DFT results

## 4H-SiC [P63mc], Bi on Si's site, 4H polytype, hexagonal (h) Si site, charge +1
r²SCAN + T-matrix results
remark: not checked against measurements; the defect's scattering is probably a little low; a charged defect's resonance can depend on the cell's size
lowest resonant phonon-scattering frequency, sharp or broad, from the scattering phase shifts: 3.6 THz

## indium gallium zinc oxide (ZnInGaO$_4$) [R3m], Zn-site Ag, ordered cell, defect charge +1
PBEsol (partly with r²SCAN force constants) + T-matrix results
remark: not checked against measurements; the defect's scattering is probably a little low; a charged defect's resonance can depend on the cell's size; the real, disordered material conducts heat much less well
lowest resonant phonon-scattering frequency, sharp or broad, from the scattering phase shifts: 2.1 THz

## aluminum nitride (AlN), Al-site Mo, q = -1, 4 unpaired spins
PBEsol (partly with r²SCAN force constants) + T-matrix results
remark: not checked against measurements; the defect's scattering is probably a little low; a charged defect's resonance can depend on the cell's size; leaves out scattering by the defect's spin or reorientation; rough, as an atom is too loosely held to be harmonic; rough, as its distortion may be an artifact of one k-point
lowest resonant phonon-scattering frequency, sharp or broad, from the scattering phase shifts: 1.4 THz